Task: estimate the r²SCAN result for the (10-12) surface plane of Fe5Ge [P-3m1, no. 164].
Answer: surface energy σ 2.2 J/m2

Q: What does r²SCAN give for N5Ta4 [I4/m, no. 87]?
A: The shear modulus of elasticity is 183 GPa and the E is 460 GPa.

Q: What does r²SCAN give for Fe2GaNi2 [R-3m, no. 166]?
A: The K0 is 177 GPa.

Q: What does derived from HSE06, and from the study of self-trapping (r2SCAN, with the carrier's self-interaction removed), with any spin-orbit correction give for C4InKN4 [I41/a, no. 88]?
A: The computed Eg (incl. any SOC shift) − STH level depth is 1.58 eV.

Task: estimate the r²SCAN result for Ni7PdS16 [R-3].
Answer: maximum local moment m_max 1.34 μB and magnetization 0.00 T

Task: estimate the GGA-PBEsol result for the (21-1) surface plane of N2Ti5 [C2/c, no. 15].
Answer: surface energy σ 2.5 J/m2

Q: What does r²SCAN give for the (110) surface plane of HfPd [Cmcm, no. 63]?
A: The work function φ is 4.3 eV.

Q: What does r²SCAN give for Si3Ti4V [P-31m, no. 162]?
A: The E_f is -0.8 eV per atom.

Task: estimate the RPBE result for the (121) surface plane of vysotskite (PdS) [P42/m, no. 84].
Answer: energy of hydrogen adsorption with the revised Perdew–Burke–Ernzerhof (RPBE) functional -0.34 eV

Q: What does r2SCAN+rVV10 give for F2Li2NiO [P4/nmm, no. 129]?
A: The K0 is 118 GPa.

Q: What does r2SCAN+rVV10 give for Y2InAl2 [Cmmm]?
A: The E_f is -0.6 eV per atom.

Task: estimate the r²SCAN result for FeLiNiO4 [P-1, no. 2].
Answer: maximum local moment m_max 2.97 μB, magnetization 0.00 T and energy of the lowest non-ferromagnetic order relative to the ferromagnetic state -103 meV per magnetic atom

Task: estimate the r²SCAN result for interstitial Al in BaO2Sr [R-3m, no. 166].
Answer: effective volume of one added aluminum atom 11.1 Å3 and ΔM_tot of the cell on adding one Al atom 0.00 μB

Task: estimate the r²SCAN result for La16FeO16Se3S8 [Cm] (remark: the magnetic order is undecided).
Answer: maximum local moment m_max 2.62 μB, magnetization 0.05 T and energy of the lowest non-ferromagnetic order relative to the ferromagnetic state -1 meV per magnetic atom

Q: What does r²SCAN give for Cu3Al [Pmmn]?
A: The net magnetization is 0.0 μB per atom.

Q: What does r2SCAN+U give for a neutral O monovacancy in CrFeLa2O6 [P21/c, no. 14] (O-rich limit)?
A: The formation enthalpy is 4.9 eV.

Task: estimate the r2SCAN+U result for FeO6Sr2U [P21/c, no. 14].
Answer: density 6.68 g/cc and energy above the convex hull of competing phases 45 meV atom⁻¹

Q: What does r2SCAN+rVV10 give for CaCdGa [C2/m]?
A: The volume is 23 A^3/atom.

Task: estimate the r²SCAN result for InLaRh [P-62m, no. 189].
Answer: formation energy E_f of the most favorable swap defect between two different elements 1.37 eV

Q: What does r²SCAN give for Sc10Ge3Sb3 [P-62m]?
A: The E_f is -0.9 eV per atom.

Task: estimate the r²SCAN result for 3R-AgNiO2.
Answer: computed bandgap 0.0 eV

Q: What does r²SCAN give for MgN3Zr2 [Pnma, no. 62]?
A: The elongation of the equilibrium morphology is 1.01, the flatness of the Wulff construction is 1.02, the mean surface energy of the equilibrium morphology is 1.438 J/m2, the E_form (5 nm NP) is -1.587 eV per atom and the sphericity (Wulff construction) is 0.82.

Task: estimate the r²SCAN result for BaFMgSb [P4/nmm, no. 129].
Answer: volume 26 A^3/atom

Task: estimate the a fit to the RPA's screening (on r2SCAN's bands) result for Sc3Al5O12 [Ia-3d].
Answer: inverse range of the dielectric screening 1.43 Å⁻¹

Task: estimate the r²SCAN result for the (110) surface of CsCl-type LaZn [Pm-3m] (remark: on (110), N next to La, H to La and Zn).
Answer: kinetic barrier to dissociation of surface-bound NH3 with the r2SCAN meta-GGA 0.93 eV, NH3 dissociation barrier starting from the gas-phase molecule at the r2SCAN level 0.20 eV, DFT-r2SCAN energy of side-by-side NH3 dissociation products -1.62 eV and transition-state energy ETS for dissociative adsorption of NH3 (r²SCAN) 0.199 eV

Q: What does r2SCAN+rVV10 give for Cl2SiSr3 [Immm, no. 71]?
A: The E_f is -1.7 eV per atom.

Task: estimate the r²SCAN result for the (10-10) surface of Zr5Sn3 [P63/mcm].
Answer: surface energy σ 1.6 J/m2

Task: estimate the r2SCAN+rVV10 result for AsSc5Te5 [C2/m, no. 12].
Answer: E_f -1.5 eV per atom

Task: estimate the r2SCAN+rVV10 result for a neutral Cu vacancy in Y4CuTe3 [R-3m] (Cu-rich).
Answer: formation enthalpy 0.5 eV

Task: estimate the G₀W₀@r2SCAN (with r2SCAN's spin-orbit coupling added) result for GeMg2Se4 [I-42m, no. 121].
Answer: computed spin-orbit-corrected G0W0 minimum direct gap 3.83 eV and computed minimum direct gap minus fundamental gap from G0W0 with spin-orbit coupling 0.14 eV

Task: estimate the RPBE result for Au4BaZn6 [P-6m2, no. 187] (remark: −1.33 eV on another face).
Answer: *OH adsorption energy ΔE from RPBE -0.72 eV

Task: estimate the r2SCAN+rVV10 result for Nb3B4 [Immm].
Answer: net magnetization 0.0 μB per atom